Calculated properties

ωB97M-V/SMD//B3LYP-D4 gives the combined attack of HF and H3O⁺ in water that cleaves the Sn–N bond of the oxidized tin nitride surface model Sn(OH)3-NHSn(OH)3 (3 further explicit waters, etchant at 1 mol/L, its parts already together, a path on which the metal first binds the new group) (remark: this method missed its lab check; the change with temperature is unreliable; the metal has fewer neighbors than in many solids, so may react far more easily than its film; the metal may hold too few waters; ωB97M-V's barriers on metals are below measured ones; forms with a further bridge, which can be much lower, were left out) an overall free-energy barrier ΔG‡ (80 °C, largest climb from the reactants or any earlier minimum) of 82.1 kJ/mol and a log10 of the per-bond transition state theory rate in s⁻¹ at 80 °C with 1 M preformed etchant complex of 0.7.
a mean-field microkinetic model on RPBE//rev-vdW-DF2 (worse than guessing on published processes) gives thermal ALD of NiSi on Ni/Si-terminated NiSi(111) from NiCp2, then SiH3N(CH3)2 (doses: 10 Pa for 2 s then 100 Pa for 10 s, with 5 s purges) (remark: this model missed its lab check; the model has no sink for the precursor's carbon, so any that stays limits growth; no growth of NiSi; that may be false, as this functional puts deposition too far uphill) a net per-cycle Ni growth at 300 °C of 0.00 atoms/nm², a net per-cycle Si growth at 300 °C of 0.00 atoms/nm², a net per-cycle Ni growth at 400 °C of 0.00 atoms/nm² and a net per-cycle Si growth at 400 °C of 0.00 atoms/nm².
r2SCAN+rVV10 gives an O vacancy near the interface of amorphous Al2O3 on bixbyite In2O3(001) (7.3 Å into the bixbyite In2O3 from interface 1, total charge 0, reaction: the O vacancy + H2 → 2 H on its cations) (remark: one path at one site in one model; an end point may not be fully relaxed; may include a change elsewhere in the stack; not checked against measurements) an apparent reaction barrier measured from the isolated neutral site and gaseous H2 of 1.68 eV and a ΔEFS vs. neutral site + H2(g) of 0.34 eV.
r2SCAN+rVV10 gives bis(tert-butylimido)bis(dimethylamido)molybdenum adsorbed on a full inhibitor layer of 3-hexyne (bound by hexyne → C6H9* + ½ H2; 3.4 per nm²), less one molecule per cell, on clean (110) surface of tungsten (1.48 nm² cell) (remark: not checked against measurements) a ΔE_ads for the molecularly adsorbed state (negative = stable) of -0.94 eV.
PBEsol ΔSCF on r2SCAN+rVV10 geometries gives an F atom (bonded to Ti, and to Al of the surface) of intact adsorbed TiF4 on amorphous Al2O3 bearing 7.2 OH groups per square nanometer (coverage 0.90 per nm²) (remark: not checked against measurements; one small patch, and a learned potential made the glass; the surface is metastable, as it has a lower form; partly dissociated, with a bond stretched by over 18%; a bond of the surface opens) a F 1s core-level shift (CLS) from the line of F bound to Ti in gas-phase TiF4 of -2.83 eV.
r2SCAN meta-GGA gives O-site vacancy in 1:1 In:Ga amorphous oxide (cation atomic ratio) (180-atom sample no. 8, Fermi level at the conduction band minimum, against ½O2) (remark: a learned potential made the glass; not checked against measurements; corrected for the glass's own relaxation) a min. E_f over sites (charge state +2) of 1.72 eV.
PBE0-D3(BJ) predicts that gaseous GaCl2(acac) (acac: acetylacetonato) has a central-atom-to-ligand Ga-Cl distance of 2.129 angstrom, a central-atom-to-ligand Ga-O distance of 1.886 angstrom, an intrinsic atomic orbital charge on the central Ga of 0.98 e and a q(Ga) of the central atom from Bader analysis of 1.81 e.
GGA-PBEsol predicts that the Be_Mo defect in Mo (remark: this method missed its lab check) has a relaxation volume of -4.9 Å³, a slope of the defect formation energy versus biaxial strain in the (110) plane (tensile positive) of 93 meV/% and a strain derivative of the defect formation energy under uniaxial tension along [100] of 42 meV/%.